{"formula": "In2CrSnBr6 (indium chromium tin bromide)", "sg": "P-1", "xc": "r²SCAN+U+rVV10", "⟨q_Bader⟩(In) [e]": 0.75, "⟨q_Bader⟩(Cr) [e]": 1.25, "⟨q_Bader⟩(Sn) [e]": 1.17, "⟨q_Bader⟩(Br) [e]": -0.65}
{"formula": "Y3Fe2Ge3 (yttrium iron germanide)", "sg": "Cmcm", "xc": "r2SCAN", "⟨q_Bader⟩(Y) [e]": 1.57, "⟨q_Bader⟩(Fe) [e]": -0.20, "⟨q_Bader⟩(Ge) [e]": -1.44}
{"formula": "SrPdAgSb2 (strontium palladium silver antimonide)", "sg": "I-4m2", "xc": "r²SCAN+rVV10", "⟨q_Bader⟩(Sr) [e]": 1.43, "⟨q_Bader⟩(Pd) [e]": -0.54, "⟨q_Bader⟩(Ag) [e]": -0.17, "⟨q_Bader⟩(Sb) [e]": -0.36}
{"formula": "Ba6IrP2Br3", "sg": "C2/m", "xc": "r²SCAN+rVV10", "⟨q_Bader⟩(Ba) [e]": 1.32, "⟨q_Bader⟩(Ir) [e]": -1.66, "⟨q_Bader⟩(P) [e]": -1.85, "⟨q_Bader⟩(Br) [e]": -0.85}
{"formula": "CoNiSb (cobalt nickel antimonide)", "sg": "P4/nmm", "xc": "r2SCAN", "⟨q_Bader⟩(Co) [e]": 0.21, "⟨q_Bader⟩(Ni) [e]": -0.18, "⟨q_Bader⟩(Sb) [e]": -0.02}
{"formula": "C6H6Au2N4Sn", "sg": "C2/c", "xc": "r²SCAN+rVV10", "⟨q_Bader⟩(Au) [e]": 0.34, "⟨q_Bader⟩(Sn) [e]": 2.06, "⟨q_Bader⟩(C) [e]": 0.47, "⟨q_Bader⟩(N) [e]": -1.47, "⟨q_Bader⟩(H) [e]": 0.05}
{"formula": "Fe-Co compound Fe3Co5", "sg": "Amm2", "xc": "r2SCAN", "⟨q_Bader⟩(Fe) [e]": 0.18, "⟨q_Bader⟩(Co) [e]": -0.11}
{"formula": "Tl2Np2O7", "sg": "C2/m", "xc": "r²SCAN+U", "⟨q_Bader⟩(Tl) [e]": 0.83, "⟨q_Bader⟩(Np) [e]": 2.85, "⟨q_Bader⟩(O) [e]": -1.05}
{"formula": "Tl4Y3US8 (thallium yttrium uranium sulfide)", "sg": "R-3m", "xc": "r²SCAN+rVV10", "⟨q_Bader⟩(Tl) [e]": 0.60, "⟨q_Bader⟩(Y) [e]": 2.01, "⟨q_Bader⟩(U) [e]": 1.95, "⟨q_Bader⟩(S) [e]": -1.30}
{"formula": "CsTlAs (cesium thallium arsenide)", "sg": "C2/m", "xc": "r²SCAN+rVV10", "⟨q_Bader⟩(Cs) [e]": 0.71, "⟨q_Bader⟩(Tl) [e]": 0.07, "⟨q_Bader⟩(As) [e]": -0.78}
{"formula": "stibioclaudetite (SbAsO3)", "xc": "r²SCAN+rVV10", "⟨q_Bader⟩(Sb) [e]": 1.99, "⟨q_Bader⟩(As) [e]": 1.79, "⟨q_Bader⟩(O) [e]": -1.26}
{"formula": "CsSb2Se4", "sg": "P-1", "xc": "r²SCAN+rVV10", "⟨q_Bader⟩(Cs) [e]": 0.80, "⟨q_Bader⟩(Sb) [e]": 0.96, "⟨q_Bader⟩(Se) [e]": -0.68}
{"formula": "Cs3RbCr2O8 (cesium rubidium chromium oxide)", "sg": "P-3m1", "xc": "r2SCAN", "⟨q_Bader⟩(Cs) [e]": 0.90, "⟨q_Bader⟩(Rb) [e]": 0.88, "⟨q_Bader⟩(Cr) [e]": 2.17, "⟨q_Bader⟩(O) [e]": -0.99}
{"formula": "FePd6Te (iron palladium telluride)", "sg": "P4/mmm", "xc": "r2SCAN", "⟨q_Bader⟩(Fe) [e]": 0.86, "⟨q_Bader⟩(Pd) [e]": -0.19, "⟨q_Bader⟩(Te) [e]": 0.31}
{"formula": "Mn3Cr2O8", "sg": "C2/m", "xc": "r²SCAN+U", "⟨q_Bader⟩(Mn) [e]": 1.87, "⟨q_Bader⟩(Cr) [e]": 1.89, "⟨q_Bader⟩(O) [e]": -1.18}
{"formula": "K2GdF5 (potassium gadolinium fluoride)", "sg": "Pnma", "xc": "r2SCAN", "⟨q_Bader⟩(K) [e]": 0.89, "⟨q_Bader⟩(Gd) [e]": 2.32, "⟨q_Bader⟩(F) [e]": -0.82}
{"formula": "LiMn3Br8 (lithium manganese bromide)", "sg": "R-3m", "xc": "r²SCAN+U+rVV10", "⟨q_Bader⟩(Li) [e]": 0.90, "⟨q_Bader⟩(Mn) [e]": 1.38, "⟨q_Bader⟩(Br) [e]": -0.63}
{"formula": "Ca-Ag-Au compound CaAg2Au8", "sg": "C2/m", "xc": "r2SCAN", "⟨q_Bader⟩(Ca) [e]": 1.41, "⟨q_Bader⟩(Ag) [e]": 0.26, "⟨q_Bader⟩(Au) [e]": -0.24}
{"formula": "Mg-Ag-Al compound MgAg3Al", "sg": "P21/c", "xc": "r2SCAN", "⟨q_Bader⟩(Mg) [e]": 1.58, "⟨q_Bader⟩(Ag) [e]": -0.74, "⟨q_Bader⟩(Al) [e]": 0.64}
{"formula": "K2Tl2Te2S", "sg": "C2/m", "xc": "r²SCAN+rVV10", "⟨q_Bader⟩(K) [e]": 0.82, "⟨q_Bader⟩(Tl) [e]": 0.44, "⟨q_Bader⟩(Te) [e]": -0.77, "⟨q_Bader⟩(S) [e]": -0.97}
{"formula": "Na5Ti2S6 (sodium titanium sulfide)", "sg": "C2/c", "xc": "r2SCAN", "⟨q_Bader⟩(Na) [e]": 0.87, "⟨q_Bader⟩(Ti) [e]": 1.70, "⟨q_Bader⟩(S) [e]": -1.29}
{"formula": "Zr-Ta-Nb compound ZrTaNb2", "sg": "Fm-3m", "xc": "r2SCAN", "⟨q_Bader⟩(Zr) [e]": 0.88, "⟨q_Bader⟩(Ta) [e]": -0.46, "⟨q_Bader⟩(Nb) [e]": -0.21}
{"formula": "Fe5As (iron arsenide)", "sg": "Cmmm", "xc": "r2SCAN", "⟨q_Bader⟩(Fe) [e]": 0.14, "⟨q_Bader⟩(As) [e]": -0.72}
{"formula": "MnNiSi2 (manganese nickel silicide)", "sg": "Cm", "xc": "r2SCAN", "⟨q_Bader⟩(Mn) [e]": 0.02, "⟨q_Bader⟩(Ni) [e]": -0.48, "⟨q_Bader⟩(Si) [e]": 0.23}